Computed values

Compound	Symmetry	Method	Remark	Net moment [μB/atom]	expt.
Bi3GaTa12O36	No. 8	r2SCANh	-	0.00	-
LiTbS2	No. 166	r2SCAN+rVV10	4f moments left out	0.00	-
La6Sn3N2	I4/mmm	DFT (r2SCAN)	-	0.00	-
Cd(SH)Cl	No. 186	r2SCAN+rVV10	-	0.00	-
LaAu3Al4	P4/mmm	DFT (r2SCAN)	-	0.00	-
DyFeSi	No. 129	DFT (r2SCAN)	4f moments left out	0.00	saturation moment per atom 1.73 μB (PbFCl type)
Ce3Bi2S	Immm	DFT (r2SCAN)	the magnetic order is undecided	0.58	-
Ta2ZnGa5	No. 115	DFT (r2SCAN)	-	0.00	-
ScMoO4	Pbcn	PBE0	-	0.00	-
TiPtSi	No. 62	BEEF-vdW	-	0.00	-
NaSn2Se3	No. 12	r2SCAN+rVV10	-	0.00	-
HgSb2	No. 98	r2SCAN+rVV10	-	0.00	-
YPdZn	No. 62	DFT (r2SCAN)	-	0.00	-
K2MgZnF6	No. 123	r2SCAN+rVV10	-	0.00	-
CuGaSeS	Cc	DFT (r2SCAN)	-	0.00	-
NaSc3Se4	No. 194	r2SCAN+rVV10	-	0.00	-